When a (311) slab of HfTaV4 (F-43m, No. 216) is calculated with BEEF-vdW, on RPBE's structures, the adsorption energy of CO by BEEF-vdW is -3.32 eV.

When MgHg4Te5 (I-4) is calculated with HSE06+D3, the theoretical least direct gap is 0.76 eV, the theoretical band gap with spin-orbit coupling is 0.47 eV, the density is 7.34 g/cm³ and the energy above competing phases is 22 meV/atom.

When Zr4N3 (C2/m) is calculated with PBEsol, the mean surface energy of the equilibrium shape is 1.77 J/m², the share of the equilibrium shape on its main form of face is 63.2 %, the flatness of the equilibrium shape is 1.03, the elongation of the equilibrium shape is 1.01, the sphericity of the equilibrium shape is 0.83 and the formation energy of a 5 nm particle is -1.502 eV per atom.

We ran G0W0 with the Wannier-Mott model (from r²SCAN) on InGa3N4 (Cm, No. 8) and found that its energy of the lowest direct exciton by G0W0 and the Bethe-Salpeter equation is 2.27 eV.

We ran a search for surface states (r²SCAN) on beta-NaFeO2-type magnesium silicon nitride (remark: may differ on a face or cut of like energy) and found that its theoretical semilocal surface band gap is 2.71 eV.

We ran r2SCAN on Sc5O7 (C2/m, No. 12) and found that its elongation of the equilibrium shape is 1.04, its flatness of the equilibrium shape is 1.091, its share of the equilibrium shape on its main form of face is 34 %, its mean surface energy of the equilibrium shape is 1.34 J/m², its formation energy of a 5 nm particle is -3.572 eV per atom and its sphericity of the equilibrium shape is 0.91.

When S2I2O11 (P21/c) is calculated with G0W0@r²SCAN, before the exciton, the theoretical band gap by G0W0, before the exciton is 5.37 eV.

When TiRhCu2 (I4/mmm, No. 139) is calculated with r²SCAN+rVV10, the bulk modulus is 195 GPa.

We ran r2SCAN on Mg3Rh3Ga (Cmmm, No. 65) and found that its volume is 16.2 Å³/atom.

We ran r2SCAN on tungsten diarsenide (C2/m, No. 12) and found that its shear modulus is 95 GPa and its Young's modulus is 239 GPa.

We ran r2SCAN on BaCdO2 (P3121, No. 152) and found that its shear modulus is 18 GPa and its Young's modulus is 50 GPa.

We ran r2SCAN on ZrNb5C5 (C2/m, No. 12) and found that its bulk modulus is 259 GPa.

When the Li_i defect in Al2SnO4 (Ama2, No. 40) is calculated with the study of a defect (r²SCAN, against HSE06's band edges, with one trapped carrier's self-interaction removed), the defect's formation energy in mid-gap, under the growth that favours it is 1.17 eV and the interstitial's formation energy in mid-gap, from its element is -1.36 eV.

When the (001) surface of PbHfO3 (Pbam) is calculated with HSE06, as a correction to r²SCAN, the electron affinity by HSE06 is 1.32 eV and the ionisation energy by HSE06 is 5.23 eV.

When CuBS2 (I-42d) is calculated with the study of doping limits (r²SCAN, against HSE06's band edges), the n-type doping limit below the conduction-band bottom is 1.49 eV, the p-type doping limit above the valence-band top is -0.73 eV and the higher doping limit is 1.49 eV.

Experimentally, BaCuSF (P4/nmm) has a band gap of 3.2 eV (P4/nmm, 298 K, bulk, undoped). We ran HSE06 on barium copper sulfur fluoride (P4/nmm, No. 129) and found that its theoretical least direct gap is 2.76 eV and its theoretical band gap with spin-orbit coupling is 2.76 eV.

We ran r²SCAN+rVV10 on K2TeBr2Cl4 (I4/m, No. 87) and found that its volume is 29.6 Å³/atom.

When A15 Nb3Ga (Pm-3n) (compare: mixture) is calculated with LDA against the same mixture relaxed again, the energy in LDA above the mixture of its competing phases is 49 meV per atom.

We ran r²SCAN+rVV10 on a (310) slab of ScZr2Si2 (P4/mbm, No. 127) and found that its surface energy is 2.05 J/m2.

We ran r2SCAN on the V_In⁰ defect in PdIn6Sn2 (Amm2, No. 38) (In-rich) and found that its defect formation energy is 0.22 eV.

When a (210) slab of Zn16Si16Sb31As (C2, No. 5) is calculated with r2SCAN (remark: may be polar), the surface energy is 0.65 J/m2.

When SrGe3 (P63/mmc, No. 194) is calculated with r2SCAN, the volume is 23.6 Å³/atom.

When Na3ZrTaSi3O12 (Cc, No. 9) is calculated with r2SCAN, the electronic permittivity by r2SCAN is 3.00.

When TiVO3 (R3c, No. 161) is calculated with r²SCAN+U+rVV10, the shear modulus is 83 GPa and the Young's modulus is 220 GPa.

We ran r2SCAN on interstitial O in Zr2GaC (P63/mmc) (remark: with the framework broken) and found that its binding energy of one added O atom is 3.69 eV.

When a (010) slab of CuHgInTe3 (Cm, No. 8) is calculated with r²SCAN+rVV10, the surface energy is 0.39 J/m2.

When the (103) surface of RuRh2 (I4/mmm) is calculated with RPBE (remark: on (103), O next to Ru, H to Rh), the barrier to splitting gaseous H2O in RPBE is 0.62 eV, the barrier to splitting adsorbed H2O in RPBE is 0.82 eV and the transition-state energy for splitting H2O in RPBE is 0.62 eV.

We ran r2SCAN on a (20-21) slab of CNGS (P321, No. 150) and found that its surface energy is 1.20 J/m2.

When a (001) slab of Ge4Se9 (Pca21, No. 29) is calculated with r²SCAN+rVV10 (remark: from the mean of two unlike faces), the semilocal electron affinity is 4.14 eV and the semilocal ionisation energy is 5.79 eV.

When Ca2Bi2O5 (P21/m, No. 11) is calculated with HSE06, the net moment is 0.00 μB/atom.

We ran r²SCAN+rVV10 on CaHg3Se4 (P-43m, No. 215) and found that its bulk modulus is 47 GPa.

We ran r²SCAN's harmonic phonons on ilmenite-type MgSnO3 (R-3) and found that its zero-point shift of the gap at a fixed lattice, with r2SCAN's phonons is -490 meV and its shift of the gap at 300 K at a fixed lattice, with r2SCAN's phonons is -587 meV.